{"compound": "Ir(111) (clean)", "system": "band of the skeletal bend at CH bonded to two C and Pt (mixed with the skeletal bend at C bonded to three C; the lower in wavenumber of 2 such; 2 modes per cell) at the reacting site after the step Pt(MeCp)Me3 → Pt(MeCp)Me2* + Me*, cell area 1.0 nm²", "method": "DFT-PBEsol", "remark": "such values missed their lab check in r2SCAN+rVV10; other bonds also changed, which the equation doesn't show; the product may have lower forms", "harmonic wavenumber (intensity-weighted mean) [cm-1]": 325}
{"compound": "HF2⁻-mediated Ti–O bond scission in the TiO2 model cluster Ti(OH)3-OTi(OH)3 in water", "system": "+1 explicit H₂O, etchant 1 mol/L, metal coordinates the incoming group first", "method": "LC-ωPBE-D3(BJ)/SMD//B3LYP-D4", "remark": "this method missed its lab check; includes the metal's uptake of water; the metal may hold too few waters; with so few waters the separated reactants lie too high, so the etchant seems too reactive; forms with a further bridge, which can be much lower, were left out", "Gibbs energy of the product complex relative to the separated reactants (25 °C) [kJ/mol]": -23.5}
{"compound": "F-terminated Si(100)-(2×1) (one F per dimer atom)", "system": "C atom (in C2H5; bonded to 3 H and C) of reacted AlEt3 (split into C4H10AlF (with F from the slab, on F) and C2H5 (on Si)), θ = 0.85 nm⁻²", "method": "r2SCAN ΔSCF on r2SCAN+rVV10 geometries", "remark": "not checked against measurements; other products may be lower", "core-level C 1s binding-energy shift (relative to C bonded to 3 H and C in gaseous AlEt3) [eV]": 0.00, "initial-state part of the C 1s shift (relative to C bonded to 3 H and C in gaseous AlEt3) [eV]": 1.48, "final-state (screening) part of the C 1s shift (relative to C bonded to 3 H and C in gaseous AlEt3) [eV]": -1.48}
{"compound": "IrSi", "space_group": "Pnma", "system": "vacancy-mediated migration of Mo, substitutional on the Ir site, paired with an Ir vacancy, b < a < c setting, chemical potentials limited by the elemental phases or spontaneous vacancy formation, competing compounds neglected", "method": "RPBE on r2SCAN geometries", "remark": "the same calculation in r2SCAN missed its lab check; an upper bound; diffusion in real samples may be far faster", "activation energy of diffusion with equilibrium vacancies (Ir-rich) [eV]": 4.11, "activation energy of diffusion with equilibrium vacancies (Si-rich) [eV]": 2.78}
{"compound": "Ge(111), with one H on each top Ge atom", "system": "etch step (*Ge)2Ge(OH)2 + H2O(g) + H2O(g) → (*Ge)Ge(OH)3 + *GeH + H2O(g) (H2O breaking the Ge-Ge back bond, with a second H2O as the proton's relay; once the site has reacted with 1 H2O), 1.25 nm² cell", "method": "r2SCAN+rVV10", "change in the cell's outward dipole (at the transition state, from the surface before the step) [e Å]": 0.26, "change in the cell's outward dipole (after the step, with any gaseous product gone, from the surface before the step) [e Å]": 0.02}
{"compound": "pristine anatase TiO2(101)", "system": "Cl atom (in ClF2; bonded to 2 F, and to O of the surface) of reacted ClF3 (split into ClF2 (on O) and F (on Ti)), θ = 0.86 nm⁻²", "method": "r2SCAN ΔSCF on r2SCAN+rVV10 geometries", "remark": "not checked against measurements; other products may be lower; less sure, as electrons probably drifted into a level that the hole pulls down", "core-level Cl 2p3/2 binding-energy shift (relative to Cl bonded to 3 F in gaseous ClF3) [eV]": -3.13, "final-state (screening) part of the Cl 2p3/2 shift (relative to Cl bonded to 3 F in gaseous ClF3) [eV]": -2.64}
{"compound": "amorphous Ga-Zn oxide (Ga:Zn = 5:1)", "system": "Ga atom (bonded to 4 O at 1.83 to 1.87 Å) (the lower in coupling of 2 such), defect-free, quenched sample 8", "method": "r2SCAN with semicore states", "remark": "such values missed their lab check; a learned potential made the glass", "quadrupole coupling C_Q of ⁷¹Ga [MHz]": -9.6}
{"compound": "InP", "system": "C atom occupying a P lattice site paired with antisite P on the In sublattice (C(P)–P(In)), charge 0, spin 1/2, about Cs symmetry, nucleus: In with 1 C at 2.32 Å and 3 P at 2.58 to 2.61 Å, 5.98 Å from the atom with the most spin", "method": "DFT-HSE06", "remark": "the isotropic part lacks core polarization", "isotropic ¹¹⁵In hyperfine coupling a [MHz]": 321, "axial ¹¹⁵In hyperfine coupling b (A∥ = a + 2b) [MHz]": 8.45}
{"compound": "a-Al2O3 on a-InGaZn4O7", "system": "O atom (bonded to 1 H at 0.96 Å, 1 Zn at 2.00 Å and 1 In at 2.29 Å; bonded to the added H; 6.0 Å into the amorphous InGaZn4O7 from the interface) at Sn on Zn's site with added H (charge +3; 6.2 Å into the amorphous InGaZn4O7 from the interface) in a stack", "method": "PBEsol ΔSCF on HSE06 geometries", "remark": "atoms' shifts narrowly missed their lab check; one small model of the interface; includes a wider rearrangement of the stack", "core-level O 1s binding-energy shift (relative to the same atom without the defect) [eV]": 2.63, "initial-state part of the O 1s shift (relative to the same atom without the defect) [eV]": 1.87, "final-state (screening) part of the O 1s shift (relative to the same atom without the defect) [eV]": 0.76}
{"compound": "InAlP2 (P-4m2) with Si replacing 6.25% of the P atoms, i.e. 1.4×10²¹ Si atoms per cm³", "system": "periodically doped ordered alloy, neutral impurities, r2SCAN cell parameters from before doping, excluding SOC", "method": "TASK on r2SCAN geometries", "remark": "the same calculation in HSE06 missed its lab check; the band edge that is followed isn't the host's outermost in this method", "theoretical change in the band gap (undoped host with as many holes in jellium) [eV]": 0.064}
{"compound": "Sc(CH3C(O)CHC(CH2)O)(acac) adsorbed on Sc/Si-terminated ScSi(010) (axes c < a < b)", "system": "acac: acetylacetonate", "method": "rev-vdW-DF2", "shortest bond from adsorbate Sc to surface Si [Å]": 2.73, "shortest bond from adsorbate Sc to surface Sc [Å]": 3.30, "shortest bond from adsorbate C to surface Sc [Å]": 2.67, "shortest bond from adsorbate O to surface Sc [Å]": 2.02, "longest C-C bond length within the adsorbate [Å]": 1.50, "longest Sc-O bond length within the adsorbate [Å]": 2.19}
{"compound": "gas-phase conversion of NbBr5 to Nb(SiCl3)Br4 via silylation by Si2Cl6 with release of SiBrCl3", "method": "ωB97M-V//ωB97X-D3(BJ)", "remark": "not checked against measurements", "activation enthalpy at 298 K (from separated reactants, singlet path) [kJ/mol]": 171.9}
{"compound": "dissociation of adsorbed HCOOH into adsorbed CHOH and O on (CH3)3CN-precovered Mo(110) (1.7 (CH3)3CN per nm²)", "system": "surface cell area 1.75 nm²", "method": "RPBE//rev-vdW-DF2", "remark": "any barrier to entering the layer is left out", "energy of the transition state relative to the gas-phase reactant [eV]": -0.24}
{"compound": "alpha-N4Si3", "space_group": "P31c", "system": "Ce atom occupying a Si lattice site (Ce(Si)), Wyckoff position 6c, coordinated by 4 N at an average distance of 1.74 Å", "method": "r2SCAN with HSE06 band edges", "remark": "the carriers may be the host's own; a charge may not be stable; a further charge may be stable; not checked against measurements", "highest stable charge [e]": 2}
{"compound": "amorphous multicomponent oxide with In, Ga and Zn cations in a mole ratio of 3:2:1", "system": "O atom (bonded to 1 In and 2 Ga; 2.92 Å from the defect) at interstitial H (charge -1; as a hydroxyl; nearest metals Ga at 2.3 Å, Zn at 2.6 Å, In at 2.7 Å, Ga at 2.7 Å and Ga at 3.0 Å)", "method": "LAK on r2SCAN geometries", "remark": "such values missed their lab check; a learned potential made the glass; it may ionize in a larger cell; metals trap two of the electrons, and in HSE06 such forms are almost never as stable as charge +1", "quadrupole coupling C_Q of ¹⁷O [MHz]": 4.74}
{"compound": "aqueous Ti-O scission with the HF/H3O⁺ pair as the etchant (Ti(OH)2F-OTi(OH)3 cluster for TiO2)", "system": "microsolvated by 3 additional H2O, c(preassociated etchant) = 1 mol/L, entering ligand first adds to the metal center", "method": "LC-ωPBE-D3(BJ)/SMD//B3LYP-D4", "remark": "this method missed its lab check; the change with temperature is unreliable; the metal has fewer neighbors than in many solids, so may react far more easily than its film; the metal may hold too few waters; ωB97M-V's barriers on metals are below measured ones; forms with a further bridge, which can be much lower, were left out", "log10 of the Eyring rate per bond in s⁻¹ (80 °C, 1 mol/L of preassociated etchant)": 5.9}
{"compound": "ligand-exchange intermediate for NiCl2(g) + In(CH3)3(g) → Ni(CH3)Cl(g) + In(CH3)2Cl(g)", "system": "S = 1, with both the original and the newly formed bonds", "method": "ωB97X-D3(BJ)", "In-Cl distance (bond that the reaction forms) [Å]": 2.58, "In-Cl Mayer bond order (bond that the reaction forms)": 0.36}
{"compound": "HfHCp adsorbed on Hf/N-terminated HfN(100)", "method": "rev-vdW-DF2", "Hf-H bond length within the adsorbate [Å]": 1.99}
{"compound": "SiO2 (amorphous) on MoS2 (monolayer)", "system": "S atom (bonded to 3 Mo at 2.37 to 2.38 Å; 2.8 Å from the defect's centre; 1.5 Å into the monolayer MoS2 from the interface) at an S vacancy with added 2 F (charge -1; spin moment 1 μB; 0.7 Å into the monolayer MoS2 from the interface) in a stack", "method": "HSE06 ΔSCF on HSE06+D3(BJ) geometries", "remark": "atoms' shifts narrowly missed their lab check; one small model of the interface; the mean of any spin-split line; includes a wider rearrangement of the stack; atoms move off their sites", "core-level S 2p binding-energy shift (relative to the mean line inside the monolayer MoS2 without the defect) [eV]": -0.35}
{"compound": "amorphous multicomponent oxide with In, Ga and Zn cations in a mole ratio of 1:1:2", "system": "O atom (bonded to 1 In, 1 Ga and 1 Zn; 2.78 Å from the defect) at an O vacancy with one H 2.1 Å away (charge -1; as H on metal; the missing O was bonded to 2 Ga and 1 Zn; the metals nearest to the vacant site are Ga at 1.4 Å, Ga at 1.4 Å, Zn at 2.1 Å, In at 3.1 Å and Zn at 3.1 Å)", "method": "DFT-r2SCAN", "remark": "such values missed their lab check; a learned potential made the glass; metals trap two of the electrons, and in HSE06 such forms are almost never as stable as charge +1", "quadrupole coupling C_Q of ¹⁷O [MHz]": 5.16, "field-gradient asymmetry η": 0.64}
{"compound": "amorphous Ga-Zn oxide (Ga:Zn = 1:1)", "system": "Ga atom (with a share of the trapped electrons; neighbours O at 1.89, 1.90 and 1.97 Å; nearest metal Zn at 2.56 Å; 1.52 Å from the defect) at an O vacancy (charge 0; the missing O was bonded to 1 Ga and 2 Zn; nearest metals Ga at 1.5 Å, Zn at 1.8 Å, Zn at 2.1 Å, Ga at 2.8 Å and Ga at 3.3 Å)", "method": "r2SCAN ΔSCF", "remark": "not checked against measurements; a learned potential made the glass", "core-level Ga 2p binding-energy shift (relative to its element's mean in the defect-free film) [eV]": -0.29}
{"compound": "cubic BAs", "space_group": "F-43m", "system": "Si on B's site next to Si on B's site, in its lowest form at each charge", "method": "DFT-HSE06", "remark": "the pair may not be bound; not checked against measurements", "lowest principal value of the elastic dipole (positive if it expands the crystal) (charge +2, Fermi level at the valence band top) [eV]": 24.6, "middle principal value of the elastic dipole (positive if it expands the crystal) (charge +2, Fermi level at the valence band top) [eV]": 26.2, "highest principal value of the elastic dipole (positive if it expands the crystal) (charge +2, Fermi level at the valence band top) [eV]": 26.2}
{"compound": "zircon (O4SiZr)", "system": "Al atom occupying a Si lattice site paired with a F atom occupying an O lattice site (Al(Si)–F(O)), ground-state configuration in each charge state", "method": "DFT-HSE06", "remark": "not checked against measurements", "transition level above valence band (0/-1) [eV]": 6.16, "pressure coefficient of the transition level's height above the valence band (0/-1) [meV/GPa]": 33, "pressure coefficient of the transition level's depth below the conduction band (0/-1) [meV/GPa]": -5}
{"compound": "AlN", "system": "antisite Al on the N sublattice (Al(N)), total magnetization (μB): 2 for q = +2, 3 for q = +1", "method": "HISS", "remark": "such values missed their lab check", "emission width at 0 K (electron capture at charge +2) [eV]": 0.50, "emission width at 0 K (hole capture at charge +1) [eV]": 0.42}
{"compound": "gaseous ZnClBr", "system": "name: bromochlorozinc", "method": "binary-encounter-Bethe (BEB) theory on Hartree-Fock orbitals with an ωB97M-V threshold", "remark": "this method missed its lab check", "peak total electron-impact ionization cross section [Å²]": 9.63}
{"compound": "clean TiN(100)", "system": "Sn atom (bonded to 4 Cl) of intact adsorbed SnCl4, θ = 0.86 nm⁻²", "method": "r2SCAN on r2SCAN+rVV10 geometries", "Bader charge of Sn (ground state) [e]": 1.26, "Bader charge of Sn (with the core hole, counting its charge) [e]": 1.21, "adsorbate's gain of Bader electrons with the core hole (which overstates the charge transfer)": 0.87}
{"compound": "CdTe", "system": "Te vacancy paired with a H interstitial (V(Te)–H(i)), charge +1, C2v symmetry, local vibrational mode: the highest of 3, an asymmetric Cd-H-Cd stretch", "method": "HSE06 at r2SCAN's lattice", "remark": "rough, as the stretch pulls hard on its neighbours", "harmonic wavenumber (64-site cell, one k-point) [cm-1]": 1106}
{"compound": "solid SrF2", "space_group": "Fm-3m", "system": "etch reaction SrF2(s) + CO(g) → SrF2(CO)(g)", "method": "RPBE//r2SCAN+rVV10", "remark": "only r2SCAN+rVV10 has a lab check's verdict", "overall reaction energy per atom removed [eV]": 3.09}
{"compound": "AlCl2* → AlCl* + Cl* on the Al-terminated NiAl(100) surface", "method": "rev-vdW-DF2", "Al-Cl distance in the transition state (breaking bond) [Å]": 3.02, "magnitude of the transition state's imaginary frequency (rigid slab) [cm-1]": 90, "net Bader charge on the adsorbate in the transition state [e]": -1.11, "zero-point correction to the forward barrier [eV]": -0.01}
{"compound": "parallel bilayer of GaSe-type AlSe on PtSe2 midway between AbC AbbA and AbC BccB stacking", "system": "site order bottom to top, uppercase = anion, coherently strained layers", "method": "DFT (LDA)", "remark": "not checked against measurements", "energy relative to AbC AbbA stacking [meV per unit cell]": 18.65, "interlayer spacing between the facing atomic planes [Å]": 3.144, "electrostatic potential step (vacuum above minus below) [mV]": 223.0}
{"compound": "polar orthorhombic (Pca21) ZrO2 with Ga on 6.25% of the cation sites and compensating vacancies on 1.56% of the O sites", "system": "clamped to the polar phase's (001) plane at 0% biaxial strain, in its own lowest orientation, one quasi-random Zr30Ga2O63 cell", "method": "r2SCAN+rVV10", "remark": "not checked against measurements", "energy relative to the polar Pca21 film [meV per formula unit]": 0.0}
{"compound": "PdSi", "space_group": "Pnma", "system": "freestanding [010]-oriented nanowire, 0.99 nm in diameter,, longitudinal transport at 300 K, one 18-atom Pd9Si9 unit per period", "method": "DFT-r2SCAN", "remark": "not checked against measurements", "ballistic conductance [G₀]": 4.40, "ballistic conductance per cross-sectional area [×10¹⁵ S/m²]": 0.442, "ratio to the bulk's ballistic conductance per area": 0.899, "ratio to the bulk's conductivity (at the same constant relaxation time)": 0.614}